DFT results

We ran LAK on r²SCAN geometries on an O atom (bonded to 4 Zn at 1.98 to 2.05 Å) in amorphous multicomponent oxide with In, Ga and Zn cations in a mole ratio of 1:1:4 (defect-free, quenched sample 4) (remark: such values missed their lab check; a learned potential made the glass) and found that its ¹⁷O C_Q is 2.05 MHz.
We ran r2SCAN on an O atom (bonded to 2 In and 2 Ga; 3.80 Å from the defect) at interstitial H (charge -1; as a hydroxyl; nearest metals Ga at 2.3 Å, In at 2.6 Å, Ga at 2.7 Å, In at 3.0 Å and Ga at 3.5 Å) in amorphous In-Ga oxide (In:Ga = 2:1) (remark: such values missed their lab check; a learned potential made the glass; it may ionize in a larger cell; metals trap two of the electrons, and in HSE06 such forms are almost never as stable as charge +1; includes a lasting rearrangement of the glass) and found that its ¹⁷O C_Q is -2.02 MHz and its electric field gradient asymmetry parameter is 0.49.
When an O atom (bonded to 3 In and 1 Ga at 1.88 to 2.23 Å) in amorphous multicomponent oxide with In, Ga and Zn cations in a mole ratio of 5:1:3 (defect-free, quenched sample 3) is calculated with r2SCAN (remark: such values missed their lab check; a learned potential made the glass), the ¹⁷O C_Q is -2.33 MHz and the electric field gradient asymmetry parameter is 0.45.
We ran LAK on r²SCAN geometries on an O atom (bonded to 2 Ga and 1 Zn; 3.60 Å from the defect) at an O vacancy (charge 0; the missing O was bonded to 1 Ga and 2 Zn; nearest metals Zn at 1.7 Å, Ga at 1.9 Å, Zn at 2.5 Å, Zn at 3.3 Å and Ga at 3.8 Å) in low-density amorphous InGaZnO$_{4}$ (5.53 g/cm³) (remark: such values missed their lab check; a learned potential made the glass; it may ionize in a larger cell) and found that its ¹⁷O C_Q is 4.71 MHz.
When an O atom (bonded to 2 Ga and 1 Zn; 2.79 Å from the defect) at interstitial H (charge +1; as a hydroxyl; nearest metals Ga at 2.4 Å, In at 2.6 Å, Zn at 2.6 Å, Ga at 2.8 Å and In at 3.1 Å) in amorphous multicomponent oxide with In, Ga and Zn cations in a mole ratio of 3:2:1 is calculated with LAK on r²SCAN geometries (remark: such values missed their lab check; a learned potential made the glass), the ¹⁷O C_Q is 4.00 MHz.
When an O atom (bonded to 3 In; to 4 In without the defect; 2.74 Å from the defect) at an O vacancy (charge +2; the missing O was bonded to 3 In and 1 Zn; nearest metals In at 2.5 Å, In at 2.5 Å, In at 2.6 Å, Zn at 2.7 Å and In at 3.3 Å) in amorphous multicomponent oxide with In, Ga and Zn cations in a mole ratio of 10:1:1 is calculated with r2SCAN (remark: such values missed their lab check; a learned potential made the glass), the ¹⁷O C_Q is 2.73 MHz and the electric field gradient asymmetry parameter is 0.18.
We ran r2SCAN on an O atom (bonded to 4 In; 2.88 Å from the defect) at an O vacancy (charge +2; the missing O was bonded to 2 In and 1 Ga; nearest metals In at 2.4 Å, Ga at 2.6 Å, Ga at 2.8 Å, In at 3.0 Å and Ga at 3.2 Å) in amorphous multicomponent oxide with In, Ga and Zn cations in a mole ratio of 1:2:1 (remark: such values missed their lab check; a learned potential made the glass) and found that its ¹⁷O C_Q is -2.60 MHz and its electric field gradient asymmetry parameter is 0.82.
When an O atom (bonded to 2 In, 1 Ga and 1 Zn; 2.72 Å from the defect) at an O vacancy holding two H (charge 0; as two H on metals; the missing O was bonded to 3 In and 1 Zn; nearest metals Zn at 2.1 Å, In at 2.2 Å, In at 2.3 Å, In at 2.5 Å and Zn at 3.1 Å) in amorphous multicomponent oxide with In, Ga and Zn cations in a mole ratio of 4:2:3 is calculated with LAK on r²SCAN geometries (remark: such values missed their lab check; a learned potential made the glass), the ¹⁷O C_Q is -1.98 MHz.
We ran LAK on r²SCAN geometries on an O atom (bonded to 3 In and 1 Ga; 2.96 Å from the defect) at interstitial H (charge -1; as a hydroxyl; nearest metals Ga at 2.5 Å, In at 2.5 Å, Ga at 2.6 Å, Ga at 3.0 Å and Ga at 3.0 Å) in amorphous In-Ga-Zn oxide (In:Ga:Zn = 2:3:1) (remark: such values missed their lab check; a learned potential made the glass; it may ionize in a larger cell; metals trap two of the electrons, and in HSE06 such forms are almost never as stable as charge +1) and found that its ¹⁷O C_Q is 3.03 MHz.
When an O atom (bonded to 1 In and 3 Zn; 3.67 Å from the defect) at an O vacancy (charge +2; the missing O was bonded to 4 In; nearest metals In at 2.2 Å, In at 2.5 Å, In at 2.6 Å, In at 2.6 Å and Zn at 2.9 Å) in a-InZnO (In:Zn = 1:3) is calculated with r2SCAN (remark: such values missed their lab check; a learned potential made the glass), the ¹⁷O C_Q is -2.44 MHz and the electric field gradient asymmetry parameter is 0.79.
When an O atom (bonded to 2 Ga and 1 Zn; 3.27 Å from the defect) at interstitial H (charge -1; as a hydroxyl; nearest metals Ga at 2.4 Å, In at 2.4 Å, Ga at 2.6 Å, Ga at 2.7 Å and Ga at 3.3 Å) in amorphous multicomponent oxide with In, Ga and Zn cations in a mole ratio of 1:4:1 is calculated with r2SCAN (remark: such values missed their lab check; a learned potential made the glass; metals trap two of the electrons, and in HSE06 such forms are almost never as stable as charge +1; includes a lasting rearrangement of the glass), the ¹⁷O C_Q is 6.25 MHz and the electric field gradient asymmetry parameter is 0.22.
We ran HSE06 on r²SCAN geometries on an O atom (bonded to 1 In, 1 Ga and 2 Zn; 2.63 Å from the defect) at an O vacancy (charge 0; the missing O was bonded to 1 Ga and 3 Zn; nearest metals Zn at 1.5 Å, Ga at 1.5 Å, Zn at 2.0 Å, Zn at 2.3 Å and Zn at 3.4 Å) in amorphous In-Ga-Zn oxide (In:Ga:Zn = 1:3:6) (remark: such values missed their lab check; a learned potential made the glass) and found that its ¹⁷O C_Q is -3.04 MHz.
When an O atom (bonded to 3 Ga; 2.93 Å from the defect) at an O vacancy (charge +2; the missing O was bonded to 1 In and 2 Ga; nearest metals Ga at 2.3 Å, Ga at 2.3 Å, Ga at 2.6 Å, Ga at 2.8 Å and In at 3.1 Å) in a-InGaO (In:Ga = 1:1) is calculated with r2SCAN (remark: such values missed their lab check; a learned potential made the glass), the ¹⁷O C_Q is 6.54 MHz and the electric field gradient asymmetry parameter is 0.28.
We ran r2SCAN on an O atom (bonded to 3 In; 3.08 Å from the defect) at an O vacancy holding one H (charge -1; as H on metal; the missing O was bonded to 4 In; nearest metals Ga at 1.7 Å, In at 1.7 Å, In at 1.8 Å, In at 3.2 Å and Zn at 3.6 Å) in amorphous multicomponent oxide with In, Ga and Zn cations in a mole ratio of 4:1:1 (remark: such values missed their lab check; a learned potential made the glass; it may ionize in a larger cell; metals trap two of the electrons, and in HSE06 such forms are almost never as stable as charge +1) and found that its ¹⁷O C_Q is 4.25 MHz and its electric field gradient asymmetry parameter is 0.25.
When an O atom (bonded to 4 In; 3.28 Å from the defect) at an O vacancy (charge 0; the missing O was bonded to 2 In and 1 Ga; nearest metals Ga at 1.6 Å, In at 2.0 Å, In at 2.2 Å, Ga at 3.0 Å and In at 3.5 Å) in a-InGaO (In:Ga = 3:1) is calculated with LAK on r²SCAN geometries (remark: such values missed their lab check; a learned potential made the glass; the sign means little, as η is near 1), the ¹⁷O C_Q is 1.65 MHz.
We ran r²SCAN with semicore states on an O atom (bonded to 2 In and 2 Zn at 1.96 to 2.21 Å) in amorphous In-Ga-Zn oxide (In:Ga:Zn = 3:1:2) (defect-free, quenched sample 1) (remark: such values missed their lab check; a learned potential made the glass; the sign means little, as η is near 1) and found that its ¹⁷O C_Q is 2.28 MHz.
We ran HSE06 on r²SCAN geometries on an O atom (neighbours Ga at 1.83 Å (which has 4 O), Ga at 1.86 Å (3 O), Zn at 1.93 Å (4 O); 2.71 Å from the defect) at an O vacancy (charge 0; the missing O was bonded to 3 In and 1 Ga; nearest metals Ga at 1.8 Å, In at 2.0 Å, In at 2.4 Å, In at 2.5 Å and Ga at 3.5 Å) in amorphous multicomponent oxide with In, Ga and Zn cations in a mole ratio of 2:1:2 (remark: such values missed their lab check; a learned potential made the glass) and found that its ¹⁷O C_Q is 4.20 MHz and its electric field gradient asymmetry parameter is 0.41.
When an O atom (bonded to 1 In and 2 Zn; 2.73 Å from the defect) at interstitial H (charge -1; as H on metal; nearest metals Ga at 1.6 Å, Zn at 2.1 Å, Ga at 2.6 Å, Zn at 2.7 Å and Ga at 3.1 Å) in amorphous multicomponent oxide with In, Ga and Zn cations in a mole ratio of 1:1:2 is calculated with LAK on r²SCAN geometries (remark: such values missed their lab check; a learned potential made the glass; usually not the lowest form at this charge), the ¹⁷O C_Q is 4.88 MHz.
When an O atom (neighbours Zn at 1.93 Å (which has 4 O), Zn at 2.10 Å (4 O), In at 2.13 Å (5 O), In at 2.42 Å (4 O); 3.05 Å from the defect) at an O vacancy holding one H (charge -1; as H on metal; the missing O was bonded to 2 In and 2 Zn; nearest metals In at 1.6 Å, In at 1.9 Å, In at 2.5 Å, Zn at 2.5 Å and Zn at 2.8 Å) in amorphous multicomponent oxide with In, Ga and Zn cations in a mole ratio of 5:1:6 is calculated with LAK on r²SCAN geometries (remark: such values missed their lab check; a learned potential made the glass; it may ionize in a larger cell; metals trap two of the electrons, and in HSE06 such forms are almost never as stable as charge +1; includes a lasting rearrangement of the glass), the ¹⁷O C_Q is -2.36 MHz and the electric field gradient asymmetry parameter is 0.64.
When an O atom (bonded to 1 Ga and 3 Zn at 1.89 to 2.02 Å) in amorphous Ga-Zn oxide (Ga:Zn = 1:2) (defect-free, quenched sample 1) is calculated with r²SCAN with semicore states (remark: such values missed their lab check; a learned potential made the glass), the ¹⁷O C_Q is 2.95 MHz.
We ran HSE06 on r²SCAN geometries on an O atom (of a hydroxyl; neighbours Zn at 2.06 Å (which has 4 O), In at 2.23 Å (6 O), In at 2.31 Å (6 O); H at 0.980 Å; 0.98 Å from the defect) at interstitial H (charge +1; as a hydroxyl; nearest metals In at 2.6 Å, Zn at 2.6 Å, In at 2.7 Å, In at 3.1 Å and In at 3.2 Å) in a-InZnO (In:Zn = 2:1) (remark: such values missed their lab check; a learned potential made the glass; includes a lasting rearrangement of the glass) and found that its ¹⁷O C_Q is -5.80 MHz and its electric field gradient asymmetry parameter is 0.16.
We ran r²SCAN with semicore states on an O atom (bonded to 4 Ga at 1.84 to 2.25 Å) in Ga$_{2}$O$_{3}$ (amorphous) (defect-free, quenched sample 2) (remark: such values missed their lab check; a learned potential made the glass) and found that its ¹⁷O C_Q is 4.40 MHz.
We ran LAK on r²SCAN geometries on an O atom (bonded to 2 In, 1 Ga and 1 Zn at 1.81 to 2.51 Å) in amorphous multicomponent oxide with In, Ga and Zn cations in a mole ratio of 2:2:1 (defect-free, quenched sample 8) (remark: such values missed their lab check; a learned potential made the glass; the sign means little, as η is near 1) and found that its ¹⁷O C_Q is 2.41 MHz.
We ran LAK on r²SCAN geometries on an O atom (bonded to 2 In and 1 Ga; 3.05 Å from the defect) at an O vacancy holding one H (charge +1; as H on metal; the missing O was bonded to 2 In and 1 Zn; nearest metals In at 1.9 Å, In at 2.2 Å, Zn at 3.0 Å, Ga at 3.2 Å and In at 3.7 Å) in amorphous multicomponent oxide with In, Ga and Zn cations in a mole ratio of 3:1:1 (remark: such values missed their lab check; a learned potential made the glass; includes a lasting rearrangement of the glass) and found that its ¹⁷O C_Q is 3.67 MHz.
We ran HSE06 on r²SCAN geometries on an O atom (bonded to 2 In and 1 Ga; 2.71 Å from the defect) at an O vacancy holding one H (charge +1; as H on metal; the missing O was bonded to 1 In and 2 Ga; nearest metals Ga at 1.9 Å, Ga at 2.0 Å, In at 2.3 Å, In at 3.3 Å and Ga at 3.5 Å) in a-InGaO (In:Ga = 1:2) (remark: such values missed their lab check; a learned potential made the glass) and found that its ¹⁷O C_Q is 4.21 MHz.
We ran r2SCAN on an O atom (bonded to 4 In at 2.07 to 2.21 Å) in amorphous In2O3 (defect-free, quenched sample 3) (remark: such values missed their lab check; a learned potential made the glass; the sign means little, as η is near 1) and found that its ¹⁷O C_Q is 2.78 MHz and its electric field gradient asymmetry parameter is 0.97.